a Si vacancy near the interface of SiO2 on 4H-SiC(11-20), 2.2 Å into the 4H-SiC from interface 2, at a site bonded to 4 C by DFT-HSE06 (remark: one site in one model; the defect moves or rebonds away from this site; this method missed its lab check) -> isotropic C-13 hyperfine coupling of the atom with the most spin (charge state -1) 115.6 MHz